At the GGA-PBEsol level, Al₈AuCaCu₃ in #12 shows a heat of formation of -0.3 eV per atom.
At the GGA-PBEsol level, Sb_P in Al₇As₆P in #8 (sublattice concentration 1/5) shows a computed largest spacing between adjacent energy levels near the Fermi level of 1.304 eV and a computed energy of the lowest unoccupied state relative to the highest occupied state of 1.304 eV.
At the PET-OMat-S (machine-learned potential) level, Ag_Fe in L12 Fe₃Ge (sublattice concentration 1/24) shows a substitution energy of 1.5 eV.
At the LDA level, the (110) surface of MgTaRuIr in F-43m (11.0 Å film) (remark: doubtful: it includes the strain energy of another functional's geometry) shows a surface formation energy of 2.9 J/m2.
At the HSE12s level, Al₂Pt₈Rh(100) surface in #12 (t_film = 13.3 Å) (remark: doubtful: it includes the strain energy of another functional's geometry) shows a surface formation energy of 2.1 J/m2.
At the GGA-PBEsol level, Al₃Ir(100) surface in #136 (t_film = 16.3 Å) shows a work function φ of 4.5 eV.
According to r²SCAN, Co₃Fe₃Pt in #107 has an average volume per atom of 12 Å³ per atom.
At the r²SCAN level, Al₂AsGa₄Sb₅(100) surface in #5 (t_film = 12.8 Å) shows a computed minimum vertical band gap of 0.871 eV.
According to GGA-PBEsol, Ag₃AlBa₃Cd₂Ge₆ in #22 (remark: doubtful: it relaxed to a cell whose proportions differ from the given one's by over 8%) has a density of electronic states g(E) within roughly 0.4 eV on either side of the Fermi level of 0.270 states/eV per atom and a mixing energy relative to BaAgAlGe₂ and BaAgCdGe₂ in the I4̄m2 structure of -7.307 meV per atom.
According to r²SCAN, Ba5CaMg4 in P4/mmm has an average volume per atom of 45 Å³ per atom.
At the GGA-PBEsol level, Co₄MoNb in #164 (remark: doubtful) shows a net magnetization of 0.1 μ_B/atom.
At the HSE06 level, the (100) surface of BaAl2Sn2 in P4/nmm (7.6 Å film) (remark: doubtful) shows a density of electronic states g(E) within roughly 0.2 eV on either side of the Fermi level of 0.290 states/eV per atom.